DFT results

formula  symmetry  system  method  remark  result
LiAgAl2Se4  I-42m  neutral Ag-on-Al antisite, 40-atom cell, from the pure elements  HSE06  doubtful: it includes the strain energy of another functional's geometry  formation energy 4.20 eV
Ti<sub>2</sub>CrCo  #225  Zr<sub>Ti</sub> defect, on 1 of 16 sublattice sites  MACE-MPA-0 (machine-learned potential)  -  substitution energy 0.65 eV